Br-covered Ir(100) at a coverage of 3.4 Br atoms/nm², starting from the clean surface, removal of one surface atom as IrBr3(g), 1.18 nm² supercell; RPBE//r2SCAN+rVV10 (remark: not checked against measurements; an upper bound); minimum removal energy over the sites sampled, any ligands coming from the surface 5.76 eV
rock-salt MgO with 2 B for Mg and 1 Mg vacancy in 16 formula units, lowest arrangement found, stress-free, space group Fmm2, pseudocubic axes a ≤ b ≤ c; PBEsol (remark: not checked against measurements); length of lattice vector a 4.138 angstrom; length of lattice vector b 4.138 angstrom; lattice parameter c 4.356 angstrom; formula-unit volume 18.64 Å3; maximum deviation of the cell angles from 90° 1.8 deg
Ru (P63/mmc), ordered alloy with Rh on 1 of 16 Ru sites, neutral Ru15Rh cell of symmetry P-6m2, in tension along [0001], other stresses relaxed; RPBE; true tensile stress σ at ε = 1% 5.06 GPa; true tensile stress σ at ε = 2.5% 12.1 GPa; true tensile stress σ at ε = 5% 22.7 GPa; true tensile stress σ at ε = 7.5% 31.6 GPa; true tensile stress σ at ε = 8.8% 34.6 GPa; true tensile stress σ at ε = 10% 36.0 GPa
bare TiSi2 (001) substrate (C54 phase), O atom (bonded to C and Si, and to Ti of the surface) of intact adsorbed SiMe3(OMe), adsorbed at an areal density of 0.64/nm²; r2SCAN on r2SCAN+rVV10 geometries (remark: the thin slab distorts; the surface is metastable, as it has a lower form; at best metastable, as a reacted form is lower; a bond of the surface opens); net Bader charge of the oxygen atom in the ground state -1.38 e; q_Bader(O) with the core hole (hole charge included) -0.83 e; gain in QTAIM electron population of the adsorbate due to the core hole (exaggerates the charge transfer) 0.31
GaSb (F-43m) with Si on 1.56% of the Ga sites (2.7×10²⁰ cm⁻³), periodic array of neutral dopants, at the undoped r2SCAN+rVV10 lattice, no spin-orbit coupling; TASK on r2SCAN geometries (remark: not checked against measurements); height of the Fermi level above the conduction band bottom for rigid-band doping of the pure crystal to the same free-electron density 0.431 eV; density of states at the Fermi energy for a rigid-band model of the pristine host with equal electron density 2e+21 per eV per cm³
hexagonal NTa (#187), vacancy-mediated migration of Pt, substitutional on the N site, paired with V_N; r2SCAN (remark: not checked against measurements; an upper bound; activation energies built on it missed their lab check); migration barrier within the (001) plane 4.47 eV; upper-bound activation energy for migration in three dimensions 4.53 eV; E_saddle,max (solute hops) − E_min (solute–vacancy pair) 1.18 eV
bare Si(100), with buckled dimers (p(2×2)), N atom (in C6H18N3Ti; bonded to 2 C and Ti; one of 2 alike) of the adsorbed product of the step Ti(NMe2)4 → Ti(NMe2)3* + NMe2*, coverage 0.85 per nm²; r2SCAN ΔSCF on r2SCAN+rVV10 geometries (remark: not checked against measurements; the product may have lower forms); N 1s core-level shift with respect to N bound to 2 C and Ti in gaseous Ti(NMe2)4 0.66 eV; initial-state part of the N 1s shift (relative to N bonded to 2 C and Ti in gaseous Ti(NMe2)4) 2.32 eV; final-state (screening) part of the N 1s shift (relative to N bonded to 2 C and Ti in gaseous Ti(NMe2)4) -1.66 eV
Ge(110), with one F on each top Ge atom, etch step (*Ge)GeF3 + *Ge-F → *Ge + *Ge + GeF4(g) (GeF4 leaving, with a neighbour's F; once the site has reacted with 2 F2), 1.36 nm² cell; rev-vdW-DF2//r2SCAN+rVV10 (remark: r2SCAN+rVV10 missed its lab check on barriers; may include the relief of strain in an etched pit; other bonds change too); backward activation energy E_a,b (adsorbed products as reference) 0.23 eV
MoP (P-6m2), N migration by the interstitial mechanism, at the highest saddle for diffusion within the (001) plane, N next to 1 P and 2 Mo; r2SCAN; net Bader charge of nitrogen -1.56 e; Bader atomic volume of nitrogen 9.3 Å3
amorphous multicomponent oxide with In, Ga and Zn cations in a mole ratio of 1:2:1, H atom (neighbours Ga at 1.70 Å (which has 4 O), In at 1.86 Å (5 O); nearest O at 2.41 and 2.48 Å; H at 1.90 Å) at an O vacancy holding two H (charge 0; as two H on metals; the missing O was bonded to 2 In, 1 Ga and 1 Zn; nearest metals Zn at 2.1 Å, In at 2.2 Å, Ga at 2.3 Å, In at 2.4 Å and In at 3.3 Å); HSE06 on r2SCAN geometries (remark: such values missed their lab check, which had only other elements; a learned potential made the glass); ²H NMR quadrupolar coupling parameter C_Q 0.061 MHz; asymmetry parameter of the nuclear quadrupole interaction 0.51
bare (010) β-Ga2O3, C atom (in CH3; bonded to 3 H, and to Ga of the surface) of reacted AlMe2Cl (split into CH3AlCl (on Ga and O) and CH3 (on Ga)), adsorbed at an areal density of 0.73/nm²; HSE06 ΔSCF on r2SCAN+rVV10 geometries (remark: its lab check passed, but had no case like this; the surface is metastable, as it has a lower form; other products may be lower); E_B(C 1s) (adsorbate-free surface E_vac = 0, calibrated to one experimental line) 289.11 eV
Sc-substituted Pbca HfO2 (antipolar orthorhombic), Sc/(all cations) = 6.25%, compensating O vacancy site fraction = 1.56%, epitaxially strained to the (111) plane of the polar phase at +2% biaxial strain, in its own lowest-energy orientation, single Hf30Sc2O63 SQS; r2SCAN+rVV10; effective number of nearest neighbors of Sc 6.3; average bond length of Sc 2.158 angstrom; effective number of nearest neighbors of Hf 6.7; average bond length of Hf 2.145 angstrom; effective number of nearest neighbors of O 3.4; average bond length of O 2.145 angstrom
hydroxylated alpha-Al2O3 (0001) carrying 15.3 × 10¹⁴ bridging OH/cm², band of the bend of OH bonded to two Al and Hf (mixed with the bend of OH bonded to two Al; the lower in wavenumber of 2 such; 2 modes per cell) at the reacting site before the step O-H* + (O)2HfCl2* → (O)3HfCl* + HCl (earlier: HfCl4 binds at O-H and loses Cl as HCl, then the grafted group loses Cl as HCl to another O-H), 1.4 nm² surface cell; r2SCAN+rVV10 (remark: such values missed their lab check in r2SCAN+rVV10); intensity-weighted mean harmonic frequency 749 cm-1
RhH(PF3)4* → Rh(PF3)4* + H* on Rh(111) precovered with 5.7 CO/nm², supercell area of 1.57 nm²; rev-vdW-DF2 (remark: this method missed its lab check on clean surfaces' barriers; any barrier to entering the layer is left out); E_TS − E(gas-phase reactant) -0.87 eV
Al(CH3)2Cl* → Al(CH3)2* + Cl* on Al-terminated RuAl(100) with 2.5 EtCp nm⁻² preadsorbed, supercell area of 1.61 nm²; harmonic transition-state theory on rev-vdW-DF2 (remark: this method missed its lab check on clean surfaces' barriers; the saddle has no imaginary mode on a rigid slab; the layer rearranges into a higher form than its reference, and a lower one may exist; the search may have missed a lower arrangement of the layer; may be too fast, as any rise to the separated fragments isn't counted); log10 k_fwd (s⁻¹) at 200 °C 10.6; log10 k_fwd (s⁻¹) at 300 °C 11.3; log10 k_fwd (s⁻¹) at 400 °C 11.8
second intermediate in the aqueous cleavage of the B-O bond of B(OH)2-OSi(OH)3 (a cluster model of borosilicate glass) by OH⁻, 6 further explicit waters, etchant at 1 mol/L, associative path; at this point: adduct; ωB97M-V/SMD//B3LYP-D4; B-O WBO (bond to leaving group) 0.72; IAO charge on the central B atom 0.86 e; IAO charge on the leaving O -0.90 e
N vacancy plus H close to the interface between Al2SiO5 and the (0001) face of GaN, interface 2 (Al2SiO5 on N-polar GaN(000-1)), 0.8 Å into the GaN; HSE06 (remark: one site in one model; includes a wider rearrangement of the stack; its depth differs with its charge; not checked against measurements); binding energy with respect to atomic H (positive = exothermic binding), q = 0 → 0 3.12 eV; E_bind(H) (isolated-atom reference, exothermic positive, E_F = E_CBM of GaN) 2.85 eV
non-polar orthorhombic HfO2 (space group Pbcn) doped with 3.12 cat.% Be and charge-balanced by oxygen vacancies on 1.56% of oxygen sites, epitaxially strained to the (001) plane of the polar phase at 0% biaxial strain, in its own lowest-energy orientation, single Hf31BeO63 SQS; r2SCAN (remark: not checked against measurements); minimum pseudocubic lattice parameter 5.045 angstrom; intermediate edge length of the pseudocubic cell 5.248 angstrom; longest pseudocubic lattice constant 5.617 angstrom
gaseous Ru(CO)(tBu-dad), name: carbonyl(1,4-di-tert-butyl-1,4-diazabutadiene)ruthenium; binary-encounter-Bethe (BEB) theory on G0W0 levels//ωB97X-D3(BJ) (remark: not checked against measurements; a ground state's spin is unsure); rate coefficient for ionization by electron impact (Maxwell–Boltzmann distribution, k_BT_e = 2 eV) 2.9e-15 m³/s; rate coefficient for ionization by electron impact (Maxwell–Boltzmann distribution, k_BT_e = 3 eV) 1.5e-14 m³/s; rate coefficient for ionization by electron impact (Maxwell–Boltzmann distribution, k_BT_e = 5 eV) 7.4e-14 m³/s; rate coefficient for ionization by electron impact (Maxwell–Boltzmann distribution, k_BT_e = 10 eV) 3.3e-13 m³/s
amorphous InZnO_x (In/Zn = 1/5), Zn atom (with a share of the trapped electrons; neighbours O at 1.90 and 2.11 Å; H at 1.60 Å; nearest metal Zn at 2.88 Å; 1.6 Å from the defect) at an O vacancy with one H 2.3 Å away (charge -1; as H on metal; the missing O was bonded to 1 In and 4 Zn; the metals nearest to the vacant site are Zn at 1.5 Å, Zn at 1.7 Å, Zn at 2.0 Å, Zn at 2.4 Å and In at 2.4 Å); LAK ΔSCF on r2SCAN geometries (remark: not checked against measurements; a learned potential made the glass; it may ionize in a larger cell; metals trap two of the electrons, and in HSE06 such forms are almost never as stable as charge +1; without the cell's charged background, about 0.2 eV higher per unit of positive charge); zinc 2p core-level binding energy minus its mean value in the film without defects 0.71 eV
amorphous In-Ga oxide (In:Ga = 1:2), In atom (with a share of the trapped electrons; neighbours O at 2.09, 2.15, 2.16 and 2.45 Å; nearest metal Ga at 2.54 Å; 2.69 Å from the defect) at an O vacancy holding one H (charge -1; as H on metal; the missing O was bonded to 3 In and 1 Ga; nearest metals Ga at 1.8 Å, In at 2.2 Å, In at 2.4 Å, In at 2.7 Å and Ga at 2.8 Å); HSE06 ΔSCF on r2SCAN geometries (remark: not checked against measurements; a learned potential made the glass; metals trap two of the electrons, and in HSE06 such forms are almost never as stable as charge +1; includes a lasting rearrangement of the glass; without the cell's charged background, about 0.2 eV higher per unit of positive charge); indium 3d core-level binding energy minus its mean value in the film without defects -0.76 eV
H/Mo(110) at a coverage of 3.6 atoms/nm², recoil ejection of H from the surface, PKA: outermost H with 3 H–Mo bonds to the surface, E_PKA = 3.306 eV, direction: outward normal, cell: 0.84 nm², temperature: 0 K, one trajectory; r2SCAN molecular dynamics; height of the H atom above its initial position at 2.19 fs 0.54 angstrom; height of the H atom above its initial position at 4.71 fs 1.07 angstrom; height of the H atom above its initial position at 7.39 fs 1.50 angstrom; height of the H atom above its initial position at 11.99 fs 2.02 angstrom; height of the H atom above its initial position at 18.72 fs 2.53 angstrom
interstitial W solute atom in amorphous Si:H with c_H = 10 at.%, E_F at midgap; r2SCAN+rVV10 on r2SCAN geometries (remark: not checked against measurements; a learned potential made the glass; no lower charge was tried); minimum-energy charge state q 0.00 e
α-quartz O2Si, S_O–H_i pair, spin-polarized, total moment 0 μB at charge state +1 and 1 μB at charge state 0, not the lowest-energy structure but a metastable one at charge state 0; r2SCAN (remark: one charge is never the lowest (negative U); one vibration describes it poorly; such barriers missed their lab check, and real ones can be far lower); classical hole-capture energy barrier from the crossing of the configuration-coordinate curves, initial charge 0 0.11 eV
amorphous multicomponent oxide with In, Ga and Zn cations in a mole ratio of 2:1:3, O atom (bonded to 1 In, 1 Ga and 1 Zn; 3.84 Å from the defect) at an O vacancy holding two H (charge +2; as one H on metal and a hydroxyl; the missing O was bonded to 2 In and 2 Zn; nearest metals In at 2.1 Å, In at 2.2 Å, Zn at 2.6 Å, Zn at 3.1 Å and Zn at 3.2 Å); r2SCAN (remark: such values missed their lab check; a learned potential made the glass); ¹⁷O NMR quadrupolar coupling parameter C_Q 4.97 MHz; asymmetry parameter of the nuclear quadrupole interaction 0.50
amorphous Si2N2O, reaction Si-O + H2S → Si-SH + H-O of one molecule with one Si-O bond, at one 1.63 Å bond picked for a low transition state and for a low product, with the attacked Si bonded to 3 O and 1 N, and the leaving O to 2 Si at an angle of 120° to the bond; r2SCAN+rVV10 (remark: not checked against measurements; a learned potential made the glass); reactant complex energy with respect to the isolated molecule and the empty glass 0.06 eV
the second intermediate in the aqueous cleavage of the Si-O bond of SiF3-OAl(OH)2(H2O) (a cluster model of a silicate of Al) by F⁻, 3 further explicit waters, etchant at 1 mol/L, associative path; at this point: adduct; B3LYP-D4/C-PCM; Si–O distance to the leaving group 1.693 angstrom
As_Ga substitutional defect near the HfO2/GaAs(110) interface, 7.1 Å into GaAs from interface 2, lower (110) face of GaAs against HfO2, site bonded to 4 As; HSE06 (remark: one site in one model); total spin magnetisation in charge state +1 1 μB; distance from the As atom to its nearest bonded neighbour, As, charge state +1 2.514 angstrom; IAO charge on the arsenic atom (q = +1) 0.22 e; maximum on-site spin moment from Hirshfeld partitioning, on As, charge state +1 0.19 μB
4H-CSi, Mg_Si, 4H polytype, charge 0, C3v symmetry, local vibrational mode: the 3rd highest of 3, mostly of atoms other than the defect's Mg, degenerate, in a phonon gap; r2SCAN; fraction of the mode's kinetic energy on a C atom 2.13 Å from the defect's Mg atom 0.58; kinetic energy fraction of the mode localized on a Si atom near the defect 0.06; KE(defect Mg)/KE(mode) 0.03
interstitial H in amorphous In-Ga-Zn oxide (In:Ga:Zn = 1:3:6), Fermi level at the conduction band minimum, against ½H2; r2SCAN (remark: a learned potential made the glass; the activation energy is too high, to judge by measurements); standard deviation over samples of the minimum E_form plus long-range migration barrier, charge state +1 0.07 eV
the reaction Mo((CH3)3CN)2(N(CH3)2)2* → Mo((CH3)3CN)2(N(CH3)2)* + N(CH3)2* on Si-terminated tetragonal MoSi2(112) precovered with 4.8 Cl per nm², 1.65 nm² cell; optB88-vdW//rev-vdW-DF2 (remark: the same calculation in rev-vdW-DF2 missed its lab check on clean surfaces' barriers; the surface itself rearranges; the layer rearranges into a higher form than its reference, and a lower one may exist; the clean surface was searched harder than the layer; it binds differently on the clean surface); difference in gas-referenced transition-state energy between the covered and clean surfaces (covered − clean) 2.22 eV
bare Au(111), ordered monolayer of the carboxylic acid C7HF5O2 (R-COOH → RCOO* + ½ H2, R = pentafluorophenyl), 2.75 molecules per nm², 1 per cell; optB88-vdW on rev-vdW-DF2 geometries (remark: this kind of calculation missed its lab check; such changes were mostly too negative; noisy by about 0.05 eV; without the herringbone reconstruction); overlayer-induced change in work function ΔW 0.61 eV